According to LDA, intermetallic WMo(001) surface (P21/m) (20.7-Å-thick slab) has a workfunction of 4.46 eV.
According to LDA, a nanosheet of titanium lead bismuth oxide (Ti2PbBiO6) (R3) (2 monolayers) (remark: doubtful) has a workfunction of 3.10 eV.